First-principles data

r²SCAN predicts that Ca4MgGa [No. 15] has a volume-specific absorption cross-section σ_abs/V of a small sphere in H₂O (400–700 nm) of 53 μm²/μm³ and a volume-specific absorption cross-section σ_abs/V of a small sphere in H₂O (700–1350 nm) of 5.6 μm²/μm³.

r²SCAN predicts that LaAu6Ga4 [P-6m2] has an interband contribution to ε2 at 3 eV of 12 and an interband contribution to ε2 at 5 eV of 5.7.

r²SCAN predicts that ScFeSi [No. 139] has an interband contribution to ε2 at 0.5 eV of 57, an interband contribution to ε2 at 0.75 eV of 37, an interband contribution to ε2 at 1 eV of 28, an interband contribution to ε2 at 1.25 eV of 27, an interband contribution to ε2 at 1.5 eV of 23 and an interband contribution to ε2 at 2 eV of 15.

r2SCAN+rVV10 gives Sr5P4 [Cmce] a density of states effective mass for electrons of 5.1 m0, an effective density of states in the conduction band at 300 K of 2.9e+20 cm⁻³, an energy of the next conduction band above the lowest one of 0.00 eV, an effective hole mass of 0.89 m0, a hole DOS effective mass of 1.5 m0 and a hole effective density of states (Nv) at 300 K of 4.4e+19 cm⁻³.

r²SCAN gives GdBiO2S [No. 156] a magnitude of ms(Gd) with SOC of 6.84 μ_B.

r2SCAN+rVV10 gives RbK2AgO [No. 123] a principal component of the electric field gradient at the rubidium site of -17.1 ×10²¹ V/m², a η of the EFG at Rb of 0.00, a Rb quadrupolar coupling constant CQ (absolute value) of 55.3 MHz, a highest Rb NQR frequency of 27.6 MHz, a principal component of the electric field gradient at the potassium site of -8.80 ×10²¹ V/m² and a η of the EFG at K of 0.00.

r²SCAN gives Ti4VN [No. 36] a m(V) of 1.78 μ_B.

r²SCAN gives Hf2MnCo2 [Immm] a volume of 15.5 A^3/atom.

r²SCAN gives MnCoGe4 [No. 87] an occupation n_3d per Mn atom of 5.7, a Mn 3d-band center vs. EF (occupied states) of -3.02 eV, an occupation n_3d per Co atom of 7.9, a Co 3d-band center vs. EF (occupied states) of -2.42 eV, an occupation n_4s per Ge atom of 1.5 and a Ge 4s-band center vs. EF (occupied states) of -8.69 eV.

HSE06 gives CaCoAs2O7 [No. 14] a max abs(m) in Co atomic spheres of 2.60 μ_B.

r²SCAN predicts that Ca3Ag4 [R-3] has an average volume of calcium atoms by Bader partitioning of 14.8 Å3 and an average volume of silver atoms by Bader partitioning of 31.5 Å3.

r²SCAN predicts that CaNi2Zn9 [No. 141] has a Ni–Zn nearest-neighbor distance of 2.48 Å and a Ca–Zn nearest-neighbor distance of 3.23 Å.

r²SCAN predicts that LaRuC2 [No. 38] has a CIELAB lightness L* of 72, a CIELAB a* (+ red, − green) of 1, a b* of 2 and a chroma C* of 2.

r²SCAN gives LaNi4Cu8 [I4/mmm] a volume of 12.9 A^3/atom.

r2SCAN+rVV10 gives Ba2MgPd2Al [Ibam] a density of electronic states at εF of 0.67 per eV per atom.

r2SCAN+rVV10 gives C13H13N5O [No. 2] an electron effective mass m* of 4.20 m0.